First-principles data

| compound | case | method | remark | shortest In–O bond length [Å] | longest In–O bond length [Å] | In(surface)-F(adsorbate) bond distance [Å] |
|---|---|---|---|---|---|---|
| uncovered (111) face of In$_2$O$_3$ in its bixbyite form | surface In atom (bonded to 5 O, and to F of the adsorbate; 1.2 Å below the adsorbate-free surface's top heavy atom; one of 2 alike) beside reacted WF6 (split into F5W (on In and O) and F (on In)), surface coverage 0.56 nm⁻² | r²SCAN+rVV10 | other products may be lower | 2.09 | 2.25 | 2.29 |